DFT-r2SCAN gives Y5Pd2Te (I4/mcm) a ħω_p (intraband, unscreened) of 2.08 eV, a minimum unscreened plasma energy over polarizations of 2.01 eV, an energy of the lowest plasmon mode of 13.11 eV, a plasmonic figure of merit −ε′/ε″ at 633 nm of 0.34, a solar energy absorption of an opaque layer of 45 % and a visible light transmission (VLT) through a 10 nm film of 37 %.
DFT-r2SCAN gives hexagonal Ti4C3S (P63/mmc) a ħω_p (intraband, unscreened) of 2.08 eV, an energy of the lowest plasmon mode of 12.23 eV, a solar energy absorption of an opaque layer of 48 %, a visible light transmission (VLT) through a 10 nm film of 34 %, a spectral extent of optical hyperbolicity of 0.00 eV and an average imaginary part of the interband relative permittivity (800–2500 nm) of 38.